Ge2ZrSnO6 (Pm) by r²SCAN -> volume 13.8 Å³/atom
MgCd3S3Se (Pmmm), +1.5% biaxial strain in the (100) plane by HSE -> lattice constant a 3.820 Å, lattice constant b 5.543 Å, lattice constant c 7.843 Å, density 5.367 g/cm³, mean distance to the nearest neighbour 2.717 Å, shortest distance from S to its first shell of neighbours 2.699 Å
B2PAs (R3m) by GLLB-SC -> hole mass (harmonic mean over directions) 0.256 m_e
Ni4IrCu2 intermetallic (C2/m) by LDA -> density of states within about 0.2 eV of the Fermi level 1.439 states/eV per atom
In3Al2N2As3 (R3m) by HSE (remark: doubtful: it includes the strain energy of another functional's geometry) -> energy of formation -0.22 eV/atom
calcium aluminum zirconium oxide CaAl2ZrO6 (P4/mmm), on the lattice of SrAl2ZrO6 by mBJ -> mean electron mass 0.83 m_e
Ge5Si3 (P-4m2) by HSE (remark: doubtful: it includes the strain energy of another functional's geometry) -> energy of formation 0.01 eV/atom
HfV2N3 (P21/m) by HSEsol -> volume 9.5 Å³/atom